Computed values

At the GGA-PBEsol level, trigonal ZnGeTe (P3m1, #156) shows an a-axis lattice constant of 3.967 Å, a lattice constant c of 4.807 Å, a crystal density of 6.731 g cm⁻³, an average nearest-neighbour interatomic distance of 2.717 Å and an average distance from Te to its 6 nearest neighbors of 2.867 Å. At the r²SCAN level, Zr substituting for La in La2Au4ZnGa3 (C222) (1 in 6) shows an a-axis lattice constant of 6.254 Å, a cell parameter along the b axis of 6.282 Å, a lattice constant c of 10.38 Å, a ⟨d⟩ from the doped site to its 16 NNs of 3.349 Å and a volume change per atom of -1.961 %.